Simulation summary

Crystal  Symmetry  Method  Result
K2Cd(SeO4)2·2H2O  P-1  r²SCAN  elastic modulus c11 53.6 GPa; elastic modulus c12 20.3 GPa; elastic modulus c13 39.7 GPa; elastic modulus c22 52.4 GPa; elastic modulus c23 17.1 GPa; elastic modulus c33 69.8 GPa
Ba3Rh2Al3  Pnma  r²SCAN  mean Bader basin volume V_Bader of Ba 28.6 Å³; mean Bader basin volume V_Bader of Rh 34.5 Å³; mean Bader basin volume V_Bader of Al 19.4 Å³